{"formula": "free-standing (001) slab of polar orthorhombic (Pca21) HfO2 with 8 cation layers", "case": "polar axis ∥ c, H2O coverage of 2 per 26 Å² cell on each face, face signs from as-cut P", "xc": "LDA on r2SCAN+rVV10 geometries", "remark": "not checked against measurements", "parent-crystal ΔE vs. bulk monoclinic (P21/c) [meV per cation]": 48.6}
{"formula": "N2(ads) → 2 N(ads) on Ru(0001) covered with 9.8 NH nm⁻²", "case": "simulation cell of 1.02 nm² in the surface plane", "xc": "r2SCAN+rVV10//rev-vdW-DF2", "remark": "not checked against measurements; the layer rearranges into a higher form than its reference, and a lower one may exist", "reaction energy at infinite separation of the adsorbed species [eV]": 0.36}